DFT results

With r2SCAN+rVV10, we obtain for NaSH in #44 an electron effective mass m* of 0.48 m_e.

With r2SCAN+rVV10, we obtain for half-Heusler ScNiBi an electron effective mass m* of 0.73 m_e.

With r2SCAN meta-GGA, we obtain for FeCr2Se4 in #12 an electron effective mass m* of 10.96 m_e.

With r2SCAN+rVV10, we obtain for Ba3Mn2Cd4Sb6 in #12 an electron effective mass m* of 0.44 m_e.

With HSE06 with spin-orbit coupling where it matters, we obtain for TlI in #63 an electron effective mass m* of 0.39 m_e.

With r2SCAN meta-GGA, we obtain for gamma-GeSi2N4 an electron effective mass m* of 0.35 m_e.

Calculations on WSe2 in #187 with r2SCAN+D4 yield an electron effective mass m* of 0.64 m_e.

Calculations on MgRhSeCl3 in #11 with r2SCAN+rVV10 yield an electron effective mass m* of 1.37 m_e.

Calculations on CaMg2As2 in #164 with r2SCAN meta-GGA yield an electron effective mass m* of 0.41 m_e.

Calculations on Mg3ScO3N in #129 with r2SCAN meta-GGA yield an electron effective mass m* of 0.25 m_e.

Calculations on K4BaP2Se in I4/mcm with r2SCAN+rVV10 yield an electron effective mass m* of 0.55 m_e.

Calculations on scheelite-type PbThV2O8 in #82 with r2SCAN meta-GGA yield an electron effective mass m* of 3.57 m_e.